Calculated properties

Compound; Space group; Case; observed; Functional; Remark; Result
ordered Au4AgIn0.5Ga0.5; P2/m, No. 10; -; -; r2SCAN; doubtful: it includes the strain energy of another functional's geometry; energy relative to the C2/m order -0.947 meV/atom
SrLaAgZn; Cm, No. 8; -; -; r2SCAN; -; "density of states within about 0.4 eV of the Fermi level 0.865 states/eV per atom; energy relative to the Amm2 order -2.975 meV/atom"
Ta2WGe2; P4/mbm; +1.5% biaxial strain in the (001) plane; -; PBEsol; -; calculated band gap 0.0 eV
In2Al4As5Sb; P3m1; +0.5% biaxial strain in the (0001) plane; -; r2SCAN; -; mean electron mass 0.10 electron masses
UAsTe; I4/mmm, No. 139; -; ordered moment 1.29 μB (for U, neutron diffraction); r2SCAN; -; "density of states within about 0.2 eV of the Fermi level 0.793 states/eV per atom; spin polarisation near the Fermi level 80.03 %; largest spin moment on one atom 2.372 μB"
SrO4; C2/c, No. 15; -; -; MACE-MPA-0 (machine-learned potential); doubtful: it relaxed to a cell whose proportions differ from the given one's by over 8%; volume 13 Å³ per atom
orthorhombic GeSe; -; uniaxially strained by -1.5% along [010]; -; r2SCAN+rVV10; -; "hole mass (harmonic mean over directions) 0.902 m_e; energy relative to the unstrained cell 0.896 meV/atom; uniaxial stress, positive in tension -0.861 GPa"
La2Cu2Au3; C2/m, No. 12; pressurized to 2 GPa; -; PBEsol; -; density of states within about 0.2 eV of the Fermi level 0.597 states/eV per atom